Simulation summary

Compound, Symmetry, Case, Theory, Result
Mg-Zr-Zn compound MgZrZn, "P4/nmm, #129", +1.2% biaxial strain in the (001) plane, DFT (r2SCAN), a-axis length 3.159 Å; c-axis length 11.85 Å; calculated density 5.080 g/cm³; average nearest-neighbor distance ⟨d_NN⟩ 2.859 Å; shortest Zr–X distance (X in the first shell) 2.952 Å; maximum distance from Zr to its first-shell neighbors 3.222 Å
HfSSe, P3m1, at 8 GPa, r2SCAN+D3(BJ), a-axis length 3.579 Å; c-axis length 22.23 Å; calculated density 7.799 g/cm³; average nearest-neighbor distance ⟨d_NN⟩ 2.549 Å; shortest S–X distance (X in the first shell) 2.497 Å; maximum distance from S to its first-shell neighbors 2.511 Å
Cu2CdGeSTe3, Cm, -, DFT (r2SCAN), a-axis length 8.487 Å; lattice parameter b 8.518 Å; c-axis length 7.126 Å; calculated density 5.757 g/cm³; average nearest-neighbor distance ⟨d_NN⟩ 2.440 Å; conventional-cell β 125.5 °
scandium aluminum nitride (Sc3Al2N5), "R-3m, #166", +2% biaxial strain in the (0001) plane, hybrid DFT (HSE06), a-axis length 3.122 Å; c-axis length 36.94 Å; calculated density 4.135 g/cm³; average nearest-neighbor distance ⟨d_NN⟩ 2.164 Å; shortest N–X distance (X in the first shell) 2.125 Å; maximum distance from N to its first-shell neighbors 2.227 Å
HfNi2B2, I4/mmm, -, DFT (r2SCAN), a-axis length 3.406 Å; c-axis length 8.701 Å; calculated density 10.45 g/cm³; average nearest-neighbor distance ⟨d_NN⟩ 2.073 Å
BAlAs2, "Pmm2, #25", -3% biaxial strain in the (001) plane, hybrid DFT (HSE06), a-axis length 3.551 Å; lattice parameter b 11.02 Å; c-axis length 5.279 Å; calculated density 4.527 g/cm³; average nearest-neighbor distance ⟨d_NN⟩ 2.173 Å; shortest As–X distance (X in the first shell) 2.067 Å
Ca2AlGeP, "P2_1/m, #11", -, DFT (r2SCAN), a-axis length 6.626 Å; lattice parameter b 4.221 Å; c-axis length 8.522 Å; calculated density 2.946 g/cm³; average nearest-neighbor distance ⟨d_NN⟩ 2.624 Å; conventional-cell β 94.52 °
Pd-In-Ga-Al compound Pd4InGaAl4, "C2/m, #12", at 3 GPa, DFT (r2SCAN), a-axis length 12.70 Å; lattice parameter b 4.270 Å; c-axis length 7.441 Å; calculated density 7.287 g/cm³; average nearest-neighbor distance ⟨d_NN⟩ 2.501 Å; shortest Al–X distance (X in the first shell) 2.472 Å